Crystal; Space group; Case; Functional; Result
V6Fe7; R-3m; Ta at infinite dilution; r²SCAN; "solution energy of Ta -0.43 eV; dissolution energy of tantalum at saturation -0.14 eV; change in supercell volume due to one Ta atom 2.9 Å3"
Zr7N8; P-1; (-212) surface; r²SCAN; specific surface energy 1.42 J m-2